| Crystal | Symmetry | Functional | Result | observed |
|---|---|---|---|---|
| Zn2PoO3Br2 | Pccn | r2SCAN+rVV10 | mass per unit volume 5.76 g/cm³; E_hull (compound itself excluded from the hull) 9 meV/atom; energy of cohesion 3.39 eV per atom | - |
| ScSiTe | P-6m2 | r2SCAN+rVV10 | mass per unit volume 4.71 g/cm³; E_hull (compound itself excluded from the hull) 258 meV/atom; energy of cohesion 4.59 eV per atom; density of states at the Fermi level 0.32 per eV per atom | - |
| NaTaN2 | R-3m | r2SCAN | mass per unit volume 8.10 g/cm³; energy of cohesion 5.77 eV per atom | - |
| Mg2PBr | I-42d | r2SCAN+rVV10 | mass per unit volume 2.48 g/cm³; E_hull (compound itself excluded from the hull) 180 meV/atom; energy of cohesion 3.13 eV per atom | - |
| NaHoTi2O6 | Pmc2_1 | r2SCAN | mass per unit volume 5.75 g/cm³; E_hull (compound itself excluded from the hull) -27 meV/atom | - |
| RaGaReN4 | I-4 | r2SCAN | mass per unit volume 6.50 g/cm³; energy of cohesion 4.96 eV per atom | - |
| Lu3In3SnTe7 | R3 | r2SCAN+rVV10 | mass per unit volume 6.99 g/cm³; E_hull (compound itself excluded from the hull) 86 meV/atom; energy of cohesion 3.95 eV per atom | - |
| NaSiC2 | P-3m1 | r2SCAN | mass per unit volume 1.76 g/cm³; E_hull (compound itself excluded from the hull) 488 meV/atom; energy of cohesion 4.91 eV per atom | - |
| ScTi4CN4 | R-3m | r2SCAN | mass per unit volume 5.09 g/cm³; E_hull (compound itself excluded from the hull) 11 meV/atom; energy of cohesion 6.76 eV per atom; density of states at the Fermi level 0.35 per eV per atom | - |
| Ti2H | Pmmm | r2SCAN | mass per unit volume 4.26 g/cm³; energy of cohesion 4.11 eV per atom; density of states at the Fermi level 0.686 per eV per atom | - |
| NaMgBi | P6_3mc | r2SCAN | mass per unit volume 5.09 g/cm³; E_hull (compound itself excluded from the hull) 39 meV/atom; energy of cohesion 2.19 eV per atom | - |
| La2Os2I | P63/mmc | r2SCAN+rVV10 | mass per unit volume 9.11 g/cm³; E_hull (compound itself excluded from the hull) -40 meV/atom; energy of cohesion 6.08 eV per atom; density of states at the Fermi level 1.10 per eV per atom | - |
| vacancy-ordered double perovskite Rb2SnBr6 | Fm-3m | r2SCAN | mass per unit volume 4.10 g/cm³; E_hull (compound itself excluded from the hull) -82 meV/atom; energy of cohesion 2.81 eV per atom | - |
| PbF2 | Pmn2_1 | r2SCAN | mass per unit volume 8.53 g/cm³; energy of cohesion 4.06 eV per atom | PbF2 (phase not stated): density = 8.24 g/cm³ (293 K, one of two values), cohesive energy = 244.2 kcal/mol, or 3.53 eV per atom |
| BaGa2Al2 | I4/mmm | r2SCAN | mass per unit volume 4.89 g/cm³; E_hull (compound itself excluded from the hull) -21 meV/atom; energy of cohesion 3.42 eV per atom; density of states at the Fermi level 0.25 per eV per atom | - |
| Li2SrAg2 | I4/mmm | r2SCAN | mass per unit volume 4.48 g/cm³; E_hull (compound itself excluded from the hull) 19 meV/atom; energy of cohesion 2.32 eV per atom; density of states at the Fermi level 0.45 per eV per atom | - |
| Pb2ZnI6 | Pm | r2SCAN+rVV10 | mass per unit volume 5.58 g/cm³; E_hull (compound itself excluded from the hull) 34 meV/atom; energy of cohesion 2.52 eV per atom | - |
| KYNi3As3O | P4/nmm | r2SCAN | mass per unit volume 5.59 g/cm³; E_hull (compound itself excluded from the hull) 19 meV/atom; energy of cohesion 4.52 eV per atom; density of states at the Fermi level 0.47 per eV per atom | - |
| NaInSe2 | R-3m | r2SCAN+rVV10 | mass per unit volume 5.19 g/cm³; E_hull (compound itself excluded from the hull) -63 meV/atom; energy of cohesion 3.31 eV per atom | - |
| ScHfI6 | P-31m | r2SCAN+rVV10 | mass per unit volume 5.33 g/cm³; E_hull (compound itself excluded from the hull) 4 meV/atom; energy of cohesion 3.65 eV per atom; density of states at the Fermi level 0.15 per eV per atom | - |
| CuRhO2 | R-3m | LDA | mass per unit volume 7.37 g/cm³ | - |
| ErScWO6 | P312 | r2SCAN | mass per unit volume 7.60 g/cm³ | - |
| Ti5N3S2 | R-3m | r2SCAN | mass per unit volume 4.98 g/cm³; E_hull (compound itself excluded from the hull) 67 meV/atom; energy of cohesion 6.13 eV per atom; density of states at the Fermi level 0.31 per eV per atom | - |
| spinel CuTi2S4 | Fd-3m | PBEsol | mass per unit volume 3.97 g/cm³; density of states at the Fermi level 0.62 per eV per atom | - |